Calculated properties

r2SCAN+rVV10 run on BPSG with an atomic ratio B:P:Si = 3:2:14 (modeled as Si₂₈B₆P₄O₇₅), reaction P=O + NH3 → P(NH2)-OH of one molecule with one P=O bond, at one 1.45 Å bond picked for a low transition state, with the attacked P bonded to O at 1.45, O at 1.56, O at 1.57 and O at 1.58 Å, and the double bond's O to P at 1.45 Å, the 1st of 2 such, in the product (remark: the glass is a bond-switching model) finished: Bader charge of the attacked P = 3.73 e, Bader charge of the double bond's O = -1.42 e, Bader charge of the molecule's N = -1.53 e, Bader charge of the transferred H = 0.67 e
r2SCAN+rVV10 run on phosphosilicate glass with one P to eight Si (modelled as Si32P4O74), reaction P-O + HF → P-F + H-O of one molecule with one P-O bond, at one 1.57 Å bond picked as typical, with the attacked P bonded to 4 O, and the leaving O to 1 P and 1 Si at an angle of 132° to the bond, at the transition state (remark: the glass is a bond-switching model; other bonds change too; the highest of 2 saddles; the H passes by way of another atom; a higher saddle may lie on the way) finished: Bader charge of the attacked P = 3.77 e, Bader charge of the leaving O = -1.49 e, Bader charge of the molecule's F = -0.82 e, Bader charge of the transferred H = 0.66 e